DFT results

Si(100)-(2×1), with one OH and one H on each dimer, and every OH on the same side of the row, N atom (bonded to 2 C and Ta; N-C 1.45 to 1.46 Å, N-Ta 1.98 Å) of intact adsorbed Ta(NMe2)5, coverage 0.85 per nm² by r2SCAN ΔSCF on r2SCAN+rVV10 geometries (remark: not checked against measurements) -> core-level N 1s binding-energy shift (relative to N bonded to 2 C and Ta in gaseous Ta(NMe2)5, 1.45, 1.45 and 1.98 Å from its heavy neighbours) -0.65 eV, initial-state part of the N 1s shift (relative to N bonded to 2 C and Ta in gaseous Ta(NMe2)5, 1.45, 1.45 and 1.98 Å from its heavy neighbours) 0.34 eV, final-state (screening) part of the N 1s shift (relative to N bonded to 2 C and Ta in gaseous Ta(NMe2)5, 1.45, 1.45 and 1.98 Å from its heavy neighbours) -0.99 eV
Si₃N₄(0001) (β phase, NH₂: 6.0 nm⁻², NH: 6.0 nm⁻²), N atom (in H4HfN2; bonded to 2 H and Hf; one of 2 alike) of the adsorbed product of the step N-H* + N-Hf(NH2)3* → (N)2Hf(NH2)2* + NH3 (earlier: HfCl4 binds at N-H and loses Cl as HCl, then NH3 replaces the grafted group's Cl with NH2, releasing HCl (three times)), adsorbed at an areal density of 0.67/nm² by HSE06 ΔSCF on r2SCAN+rVV10 geometries (remark: not checked against measurements; the product may have lower forms) -> N 1s binding energy shift relative to N bonded to 3 H in gas-phase NH₃ -4.13 eV
NiAl(110) (clean surface), N atom (bonded to 3 C and Al) of intact adsorbed AlH3(NMe3), adsorbed at an areal density of 1.08/nm² by r2SCAN ΔSCF on r2SCAN+rVV10 geometries (remark: not checked against measurements; the hole is probably overscreened in this small cell) -> core-level N 1s binding-energy shift (relative to N bonded to 3 C and Al in gaseous AlH3(NMe3), after adding the adsorbate-free surface's work function) -0.25 eV, final-state (screening) part of the N 1s shift (relative to N bonded to 3 C and Al in gaseous AlH3(NMe3), after adding the adsorbate-free surface's work function) -1.74 eV
hydroxylated monoclinic HfO2(-111), with 2.3 terminal OH and 2.3 bridging OH per nm², N atom (in C8H20HfN2; bonded to 2 C and Hf) of the adsorbed product of the step O-H* + O-Hf(NEt2)3* → (O)2Hf(NEt2)2* + HNEt2 (earlier: Hf(NEt2)4 binds at O-H and loses NEt2 as HNEt2), coverage 0.76 per nm² by PBEsol ΔSCF on r2SCAN+rVV10 geometries (remark: not checked against measurements; the product may have lower forms) -> core-level N 1s binding-energy shift (relative to N bonded to 2 C and Hf in gaseous Hf(NEt2)4) -0.11 eV
wurtzite gallium nitride [No. 186], hydrogen at an interstitial site, charge +1, atom: N with 1 H at 1.01 Å and 3 Ga at 1.95 Å, 1.0 Å from the defect by PBEsol ΔSCF on r2SCAN geometries (remark: such values missed their lab check) -> ΔBE(N 1s) vs. defect-free bulk 1.17 eV
RuAl(110) (clean surface), N atom (bonded to O and Co, and to 2 Ru and Al of the surface) of intact adsorbed Co(CO)3(NO), adsorbed at an areal density of 1.00/nm² by PBEsol ΔSCF on r2SCAN+rVV10 geometries (remark: not checked against measurements; at best metastable, as a reacted form is lower) -> N 1s BE shift (adsorbate-free surface WF added, ref. N bound to O and Co in Co(CO)₃(NO) gas) -4.00 eV
crystalline Si(110) with a nitrided SiO₂ overlayer, N atom (bonded to 3 Si at 1.72 to 1.75 Å; 0.0 Å from the defect's centre; 0.2 Å into the Si from the interface) at an N dangling bond (backed by two Si) (charge 0; spin moment 1 μB; 0.2 Å into the Si from the interface) in a stack by r2SCAN ΔSCF on HSE06 geometries (remark: atoms' shifts narrowly missed their lab check; one small model of the interface; the mean of any spin-split line; the defect has rebonded away from its first site) -> XPS binding-energy shift of N 1s from the same atom's defect-free value 0.03 eV
silylated SiO₂ (α-cristobalite, (101) face) with 2.4 –OSi(CH₃)₃ and 2.4 residual OH per nm², N atom (in C2H6N; bonded to 2 C, and to Si of the surface) of reacted Sn(NMe2)4 (split into C4H12N2Sn (with no bond to the surface), C2H6N (on Si) and C3H9N (with CH3 from the slab, with no bond to the surface)), adsorbed at an areal density of 0.61/nm² by HSE06 ΔSCF on r2SCAN+rVV10 geometries (remark: not checked against measurements; one of several forms of this termination; other products may be lower) -> XPS chemical shift of N 1s relative to nitrogen bonded to 2 C and Sn in gaseous tetrakis(dimethylamino)tin -0.61 eV
bare cubic TaN(100), distorted, N atom (bonded to 2 C, and to Ta of the surface) of intact adsorbed pyridine, coverage 0.65 per nm² by r2SCAN ΔSCF on r2SCAN+rVV10 geometries (remark: not checked against measurements; the thin slab distorts; the surface is metastable, as it has a lower form; the slab is probably too thin, so it may be 0.4 eV off) -> core-level N 1s binding-energy shift (relative to N bonded to 2 C in gaseous pyridine, after adding the adsorbate-free surface's work function) -2.96 eV, initial-state part of the N 1s shift (relative to N bonded to 2 C in gaseous pyridine, after adding the adsorbate-free surface's work function) -0.11 eV, final-state (screening) part of the N 1s shift (relative to N bonded to 2 C in gaseous pyridine, after adding the adsorbate-free surface's work function) -2.85 eV
wurtzite AlN [P63mc], B on Al's site next to a vacancy of N, charge +1, atom: N with 1 B at 1.53 Å and 3 Al at 1.96 to 1.98 Å, 1.5 Å from the defect by r2SCAN ΔSCF (remark: such values missed their lab check) -> ΔBE(N 1s) vs. defect-free bulk 1.27 eV, initial-state N 1s binding-energy shift with respect to the pristine crystal 1.38 eV, screening contribution to the N 1s binding-energy shift with respect to the pristine crystal -0.11 eV
Mo(110) slab with a p(2×1) array of O adatoms in threefold-coordinated hollows (½ monolayer), N atom (bonded to H, N and C) of intact adsorbed benzotriazole, adsorbed at an areal density of 0.89/nm² by r2SCAN ΔSCF on r2SCAN+rVV10 geometries (remark: not checked against measurements) -> core-level N 1s binding-energy shift (relative to N bonded to H, C and N in gaseous benzotriazole, after adding the adsorbate-free surface's work function) -1.34 eV, initial-state part of the N 1s shift (relative to N bonded to H, C and N in gaseous benzotriazole, after adding the adsorbate-free surface's work function) 1.63 eV, final-state (screening) part of the N 1s shift (relative to N bonded to H, C and N in gaseous benzotriazole, after adding the adsorbate-free surface's work function) -2.97 eV
GaN with SiO₂ films on its polar faces, N atom (bonded to 1 H at 1.01 Å and 3 Ga at 1.96 to 1.97 Å; bonded to the added H; 3.7 Å into the GaN from the interface at the Ga face (0001) of GaN) at interstitial H (charge +1; 4.7 Å into the GaN from the interface at the Ga face (0001) of GaN) in a stack by r2SCAN ΔSCF on HSE06 geometries (remark: atoms' shifts narrowly missed their lab check; one small model of the interface) -> N 1s CLS vs. the mean BE in the defect-free GaN interior 1.20 eV
clean Ir(111) surface, N atom (bonded to 2 C and Ta, and to Ir of the surface; one of 3 alike) of intact adsorbed Ta(NMe2)5, adsorbed at an areal density of 0.98/nm² by PBEsol ΔSCF on r2SCAN+rVV10 geometries (remark: not checked against measurements; partly dissociated, with a bond stretched by over 18%) -> core-level N 1s binding-energy shift (relative to N bonded to 2 C and Ta in gaseous Ta(NMe2)5, 1.45, 1.45 and 2.04 Å from its heavy neighbours, after adding the adsorbate-free surface's work function) 1.36 eV
commensurately strained Al₀.₂₅Ga₀.₇₅N on (0001) GaN, N atom (bonded to 1 Al at 1.90 Å and 3 Ga at 1.92 to 1.99 Å; 2.3 Å from the defect's centre; 6.2 Å into the Al0.25Ga0.75N from the interface at the Ga face (0001) of GaN) at interstitial H (charge -1; 4.8 Å into the Al0.25Ga0.75N from the interface at the Ga face (0001) of GaN) in a stack by HSE06 ΔSCF (remark: atoms' shifts narrowly missed their lab check; one small model of the interface; the alloy is an ordered stand-in; includes this model's interface dipole) -> N 1s CLS vs. the mean BE in the defect-free GaN interior -0.62 eV
clean NiSi(010) (Pnma setting, b the shortest axis), N atom (bonded to 2 N, and to Si of the surface) of intact adsorbed benzotriazole, adsorbed at an areal density of 0.89/nm² by RPBE ΔSCF on r2SCAN+rVV10 geometries (remark: not checked against measurements; the thin slab distorts; the surface is metastable, as it has a lower form) -> core-level N 1s binding-energy shift (relative to N bonded to 2 N in gaseous benzotriazole, after adding the adsorbate-free surface's work function) -2.01 eV
GaN with Si₃N₄ films on its polar faces, N atom (bonded to 2 Si at 1.64 to 1.66 Å with an angle of 117°; 2.7 Å from the defect's centre; 3.5 Å into the amorphous Si3N4 from the interface at the Ga face (0001) of GaN) at an N vacancy (charge +1; 5.1 Å into the amorphous Si3N4 from the interface at the Ga face (0001) of GaN) in a stack by r2SCAN ΔSCF on HSE06 geometries (remark: atoms' shifts narrowly missed their lab check; one small model of the interface; includes a wider rearrangement of the stack; atoms move off their sites) -> XPS binding-energy shift of N 1s from the same atom's defect-free value -1.64 eV